Calculated properties

Calculations on Ni(B) in cubic BN (charge 0, spin 3/2, about Td symmetry, nucleus: B with 4 N at 1.56 Å, 3.61 Å from the atom with the most spin, mean of 6 alike) with HSE06 hybrid DFT yield a quadrupole coupling eQVzz/h of ¹¹B of -0.04 MHz and a net spin on the atom (in its Voronoi cell) of 0.000 electrons.